Simulation summary

r2SCAN gives a Ga atom (bonded to 4 O; 3.42 Å from the defect) at an O vacancy holding one H (charge +1; as H on metal; the missing O was bonded to 1 In and 3 Zn; nearest metals Zn at 1.9 Å, Zn at 1.9 Å, Zn at 2.3 Å, In at 2.4 Å and Ga at 3.6 Å) in a-InGaZnO4 model prepared by cooling at 270 K/ps (remark: such values missed their lab check; a learned potential made the glass; the sign means little, as η is near 1) a C_Q (e²qQ/h) of ⁷¹Ga of 12.0 MHz and a ηQ of 1.
optB88-vdW//rev-vdW-DF2 predicts that the reaction OH* → H* + O* on Ni(111) (remark: not checked against measurements) has a reaction energy E_rxn, non-interacting separate adsorbates of -0.19 eV.
transition-state theory on r2SCAN+rVV10 gives the reaction Ru(tmm)(CO)3 → Ru(tmm)(CO)2* + CO* (Ru(tmm)(CO)3 = tricarbonyl(trimethylenemethane)ruthenium) at a full inhibitor layer of methanesulfonic acid (bound by MeSO3H → CH3SO3* + ½ H2; 5.4 per nm²) on clean (111) facet of Cu (in-plane cell area 1.48 nm², pressure of the gas 10 Pa) (remark: not checked against measurements; a higher saddle may lie on the way; a surface atom is drawn up, over an unknown barrier; an unconfirmed saddle; the inhibitors move aside, over an unknown barrier; the reference layer relaxed to a lower form; with estimated vibrations) a log10(ν / s⁻¹) of the reaction out of the adsorbed state at 250 °C of 13.0 and a log10 of the rate constant from the adsorbed state in s⁻¹ at 250 °C of -6.6.
a collision-limit estimate on PBE0-D3(BJ) gives the gas-phase reaction VO(NEt2)3 → VO(NEt2)2 + NEt2 (remark: not checked against measurements) a log10 of an upper bound on the high-pressure rate constant in s⁻¹ at 200 °C of -8.6, a log10 of an upper bound on the high-pressure rate constant in s⁻¹ at 300 °C of -3.4 and a log10 of an upper bound on the high-pressure rate constant in s⁻¹ at 400 °C of 0.2.
r2SCAN+rVV10//rev-vdW-DF2 predicts that CHC(O)CHC* dissociation into CCHCO* and CH* on Mo(110) (remark: not checked against measurements) has a reaction energy E_rxn, non-interacting separate adsorbates of -0.64 eV.
r2SCAN predicts that the Σ7 (41-50)[0001] symmetric tilt grain boundary in hcp Hf (remark: a lower structure may exist; may depend on the cell's size; the boundary is a wide layer) has a nearest-neighbor Hf-Hf distance of 2.87 angstrom.
ωB97M-V//ωB97X-D3(BJ) gives the gas-phase dissociation ZnCl(hfac)⁻ → ZnCl + hfac⁻ (hfac: hexafluoroacetylacetonato) (remark: not checked against measurements) an E_diss at 0 K of 2.48 eV.
PBEsol gives the (221) twin grain boundary in monoclinic HfO2 (remark: not checked against measurements) a GBE (grain boundary energy) of 1.644 J/m2.